First-principles data

anatase hafnium oxide by r2SCAN (remark: doubtful: it includes the strain energy of another functional's geometry) → energy relative to the fluorite structure -67.34 meV/atom